First-principles data

When the RuF5* + Si* → RuF4* + SiF* step on the (0001) surface of Ru is calculated with optB88-vdW//rev-vdW-DF2 (remark: the same calculation in rev-vdW-DF2 missed its lab check), the activation barrier from the separately adsorbed reactants is 0.43 eV.

We ran r²SCAN+rVV10//rev-vdW-DF2 on the reaction MoCp2Cl2* + Si* → MoCp2Cl* + SiCl* on Mo(110) (remark: the same calculation in rev-vdW-DF2 missed its lab check; the barrier may be too low, as DFT didn't follow the whole path; the barrier may be far too high, as the path may not begin at the reactant's lowest pose) and found that its activation barrier from the separately adsorbed reactants is 1.37 eV.

We ran RPBE//rev-vdW-DF2 on the reaction TiCl4* + SiI3* → TiCl3* + SiClI3* on Si-terminated C49-TiSi2(021) (axes a < c < b) (remark: the surface itself rearranges; an adsorbate has partly split; close to its periodic image, so may depend on the cell's size; DFT didn't follow the whole path) and found that its activation barrier from the separately adsorbed reactants is 0.72 eV.

We ran rev-vdW-DF2 on the CHCHCHCHCO* + O* → CCHCHCHCO* + OH* step on the (111) surface of Rh (remark: this method missed its lab check) and found that its activation barrier from the separately adsorbed reactants is 1.50 eV.

When the reaction Ir(EtCp)* + H* → Ir* + EtCpH* on Ir(111) (EtCpH: 1-ethylcyclopentadiene) is calculated with rev-vdW-DF2 (remark: this method missed its lab check; the path may rise further; only an estimate, as no saddle converged), the activation barrier from the separately adsorbed reactants is 1.86 eV.

When adsorbed H2 + adsorbed I → adsorbed HI + adsorbed H over Cu(111) is calculated with r²SCAN+rVV10//rev-vdW-DF2 (remark: the same calculation in rev-vdW-DF2 missed its lab check; probably too high; only an estimate, as no saddle converged), the activation barrier from the separately adsorbed reactants is 1.27 eV.

We ran r²SCAN+rVV10//rev-vdW-DF2 on Al(CH3CH(CH2)CH3)2* + TaF5* → Al(CH3CH(CH2)CH3)2F* + TaF4* on the Al-terminated Al3Ta(110) surface (remark: the same calculation in rev-vdW-DF2 missed its lab check; the top lies below the separated reactants or products) and found that its activation barrier from the separately adsorbed reactants is -0.05 eV.